First-principles data

According to r²SCAN, Y6Se2S3 (R-3m) has a DOS(EF) of 0.51 per eV per atom.